Simulation summary

formula  system  theory  remark  result
rutile titania  Y_Ti, charge 0, spin 1/2, about C1 symmetry, nucleus: O with 3 Ti at 1.92 to 2.05 Å, 2.75 Å from the atom with the most spin  DD-PBE0 on HSE06 geometries  the sign means little, as η is near 1  ¹⁷O quadrupolar coupling constant C_Q 1.46 MHz
metathesis reaction GaF3 + SiH2I2 → GaF2I + SiH2FI in the gas phase  -  ωB97X-D3(BJ)  -  reacting Ga-F bond length in reactant 1 1.73 Å; Ga-F Mayer BO (reacting bond, reactant 1) 1.06; Hirshfeld atomic charge on gallium in reactant 1 0.83 e; Si–I bond length (reacting bond, second reactant) 2.41 Å; Mayer bond index for the Si-I bond that reacts in the second reactant 1.18; silicon partial charge in reactant 2 (Hirshfeld scheme) 0.24 e
the aqueous cleavage of the Si-C bond of SiF3-CH2CH2SiH3 (a cluster model of SiC or SiCO) by OH⁻  3 further explicit waters, etchant at 1 mol/L, an alternative to the lowest path found, associative path  LC-ωPBE-D3(BJ)/SMD//B3LYP-D4  this method missed its lab check; rough, as a constrained structure stands in for a saddle  maximum Gibbs energy rise from the reactants or any minimum to a later transition state at 25 °C 147.6 kJ mol⁻¹
interstitial hydrogen in amorphous indium titanium oxide (In:Ti = 5:1)  averaged over sites  r2SCAN  a learned potential made the glass; not checked against measurements; the RPA puts such levels lower in energy; single trapped electrons weren't searched, and may be lower in hybrids  charge transition level ε(+1/-1) below the CBM with the -1 state restricted to the hydride -1.03 eV